Simulation summary

1. Sr3CaSn2O8 (space group Pm): DFT-r2SCAN relative permittivity ε_r (electronic contribution, averaged over directions) 3.679, n_avg (long-wavelength limit, mean over directions) 1.918
2. CdZn3STe3 (space group R3m): r²SCAN+D3(BJ)-ATM mean atomic volume 27.3 Å3/atom
3. VNbP2 (space group Pmc2_1), constrained to the VWP2 lattice: r²SCAN+SOC electronic density of states near the Fermi level (within about 0.2 eV) 0.395 states/eV per atom
4. CuAgGeS2Te (space group Cm), -1.5% biaxial strain in the (010) plane: PET-MAD-S 1.6 (machine-learned potential) mean atomic volume 22.6 Å3/atom
5. Pd3Al (space group P6_3/mmc): DFT-HSE06 calculated E_gap 0.00 eV
6. SrAl2Te4 (space group P4/nbm): DFT (LDA) mean atomic volume 30.7 Å3/atom
7. Ti2IrN (space group R-3m): r²SCAN+SOC E_f -1.35 eV per atom
8. BaSbAs (space group Amm2): DFT (LDA) mean atomic volume 30.4 Å3/atom
9. β-MoB (space group Cmcm), +3.6% biaxial strain in the (100) plane: DFT-HSE06 (remark: without LO-TO splitting) top zone-centre optical mode 614 1/cm
10. CaCdAsH (space group P6_3mc): SevenNet-0 (machine-learned potential) c44 21.13 GPa, ν_H 0.290, v_L (polycrystal) 3.882 km s⁻¹, aggregate shear-wave velocity V_S 2.111 km s⁻¹, θ_D from the mean sound velocity 256.3 K
11. Cd2SnSiP4 (space group I-4): DFT-r2SCAN effective mass of electrons 0.14 mₑ
12. VCr3B2 (space group Fmm2): DFT-r2SCAN distance from B to its farthest first-shell neighbor 2.213 Å